formula; space group; system; method; volume [Å³ per atom]
tetragonal Hf1 N5 Nb4; I4/mmm, no. 139; -0.75% [001] uniaxial strain; DFT-PBE; 11.0
orthorhombic Mo2 N3 V1; Pmn21, no. 31; -; DFT-PBE; 9.7